Calculated properties

compound & symmetry & theory & compression modulus [GPa] \\
\hline
BOTi$_3$ & Pnma, #62 & r2SCAN & 205 \\
CaS$_2$Zn & Cmc2$_1$, #36 & r2SCAN & 62 \\
Hf$_3$Sn & Pm-3m, #221 & r2SCAN & 118 \\
AgCo$_4$Zn$_5$ & P4/mmm, #123 & PBEsol & 159 \\
TiFeSi & Pnma & PBEsol & 197 \\
Sb4Te3 & P-3m1 & r2SCAN+rVV10 & 34 \\
Fe$_6$MoTi$_2$ & P-62m, #189 & r2SCAN & 159 \\
orthorhombic perovskite copper selenite & - & r2SCAN+U+rVV10 & 75 \\
cadmium selenate (CdSeO$_4$) & Cmcm, #63 & r2SCAN+rVV10 & 55 \\
AsCoGeRu$_3$V$_2$ & Pmm2, #25 & PBEsol & 243 \\
Mn6RhAl & Amm2 & r2SCAN & 102 \\
SrGa2GeSiO8 & P-1 & r2SCAN & 77 \\